Calculated properties

SiH(CH₃)₃ adsorbed on the (110) face of molybdenum with an existing adlayer of 2.3 acac/nm² (1.75 nm² cell, acac: acetylacetonate) was studied in rev-vdW-DF2 (remark: the layer has a lower arrangement that the search missed), where its net Bader charge on the adsorbate equals -0.01 e, its work function change on adsorption equals -0.08 eV and its highest harmonic wavenumber of the adsorbate equals 3025 cm-1.
the second intermediate of Si-O bond breaking in the aqueous etching of SiO₂ by HF (modeled with the Si(OH)₃-OSi(OH)₃ cluster) (6 further explicit waters, etchant at 1 mol/L, associative path; at this point: adduct) was studied in ωB97M-V/SMD//B3LYP-D4, where its Si-O Wiberg bond order (bond to the leaving group) equals 0.36, its intrinsic atomic orbital charge on the central Si equals 1.93 e, its intrinsic atomic orbital charge on the leaving O equals -0.87 e and its Si-F Wiberg bond order (new bond) equals 0.52.
Within LAK on r2SCAN geometries, GaAlAs2 (P-4m2) with Zn on 3.12% of the Ga sites (3.4×10²⁰ cm⁻³) (ordered alloy, periodic array of neutral dopants, at the undoped r2SCAN lattice, no spin-orbit coupling) (remark: the same calculation in HSE06 missed its lab check) is found to have a calculated change in the band gap (undoped host with as many holes in jellium) of 0.004 eV, a rise of the absorption edge (undoped host with as many holes in jellium) of 0.156 eV, an optical effective mass (undoped host with as many holes in jellium) of 0.484 m_e and a unscreened plasma energy (undoped host with as many holes in jellium) of 0.988 eV.
Zn on In's site next to a vacancy of In in bixbyite In2O3 (space group Ia-3) (on the In site with 6 O neighbours at a mean 2.18 Å and the In site with 6 O neighbours at a mean 2.19 Å, net spin 3 μB at charge +1 and 2 μB at charge 0) was studied in DD-r2SCAN (remark: the same atoms are lower as another defect; the spin is unsure; such values missed their lab check), where its emission width at 0 K (electron capture at charge +1) equals 0.48 eV.
The reaction O-H* + Si3H8 → O-SiH2(SiH3)* + SiH4 (first ligand exchange) on SiO₂(101) (α-cristobalite, 4.9 single silanols/nm²) (in-plane supercell area of 1.63 nm²) was studied in transition-state theory on HSE06-D3(BJ)//r2SCAN+rVV10 with a ωB97M-V cluster correction (remark: r2SCAN+rVV10 missed its lab check on barriers), where its log10 of the rate of crossing the barrier in s⁻¹ (from the gas at 1 Torr, per free site, 100 °C) equals -16.9, its log10 of the rate of crossing the barrier in s⁻¹ (from the gas at 1 Torr, per free site, 200 °C) equals -13.2, its log10 of the rate of crossing the barrier in s⁻¹ (from the gas at 1 Torr, per free site, 300 °C) equals -10.8, its log10 of the rate of crossing the barrier in s⁻¹ (from the gas at 1 Torr, per free site, 400 °C) equals -9.1, its log10 of the rate constant of crossing the barrier in s⁻¹ (from the adsorbed state, 100 °C) equals -12.5 and its log10 of the rate constant of crossing the barrier in s⁻¹ (from the adsorbed state, 200 °C) equals -7.5.
Within r2SCAN+rVV10, antipolar orthorhombic (Pbca) Hf0.5Zr0.5O2 with La on 12.5% of the cation sites and compensating vacancies on 3.12% of the O sites (clamped to the polar phase's (001) plane at -2% biaxial strain, in its own lowest orientation, one quasi-random Hf14Zr14La4O62 cell) is found to have a volume per cation site of 34.48 Å³ and a mean in-plane stress (positive if tensile) of -1.4 GPa.
B3-type GaN with cation-site occupancies of 12.5% Mg and 4.17% Mo (stress-free, Ga₄₀Mg₆Mo₂N₄₈ SQS supercell, one configuration) was studied in r2SCAN+rVV10, where its effective coordination number of N equals 3.9 and its mean bond length of N equals 1.952 Å.
fluorine grain boundary diffusion in fcc iridium at the Σ9 (221)[11̄0] symmetric tilt GB was studied in GGA-PBEsol (remark: the same calculation in r2SCAN missed its lab check), where its energy of the substitutional F above the most stable state of F there equals 0.00 eV, its energy of the pair of substitutional F and a vacancy on Ir sites above the most stable state of F there equals 1.25 eV and its energy of the interstitial F above the most stable state of F there equals 1.14 eV.
Within HSE06, F interstitial near the amorphous Al₂O₃/amorphous InGaZn₄O₇ interface (within amorphous Al₂O₃, 5.3 Å off interface 1, attached to 2 Al in charge state q = +1, to 1 Al in charge state q = -1) (remark: one site in one model; a metastable level; the glass itself may hold the carrier; includes a wider rearrangement of the stack; involves a charge at which the stack's own anions bond to each other; this method missed its lab check; includes rebonding) is found to have a mass-weighted displacement ΔQ between the charge states (+1/0) of 8.5 amu^½ Å.
Within r²SCAN, monoclinic zirconium oxide (space group P2₁/c) (shear along [001] on (110) with the remaining stresses relaxed, baddeleyite cell with a < b < c and β = 99°) is found to have a strain normal to the plane (at 13.1% shear strain) of 0.5 %.
Within DD-r2SCAN, silicon substituting for aluminum neighboring an aluminum vacancy defect (Si_Al–Vac_Al) in aluminium nitride (N↑ − N↓ equivalent to 3 μB at q = +1 and 2 μB at q = 0) (remark: the spin is unsure; such values missed their lab check) is found to have an emission width at 0 K (electron capture at charge +1) of 0.46 eV and an emission width at 0 K (hole capture at charge 0) of 0.56 eV.
the decomposition of surface-bound CH₃C(C)NH₂ to surface-bound CH₃C(C)NH and hydrogen adatom on Pt(111) was studied in rev-vdW-DF2, where its N-H distance in the transition state (breaking bond) equals 2.44 Å, its magnitude of the transition state's imaginary frequency (rigid slab) equals 461 cm-1, its net Bader charge on the adsorbate in the transition state equals -0.07 e and its zero-point correction to the forward barrier equals -0.19 eV.